According to HSE12s, monoclinic W₅Ag₂(100) (space group #12) (9.2-Å-thick slab) has a work function of 4.35 eV.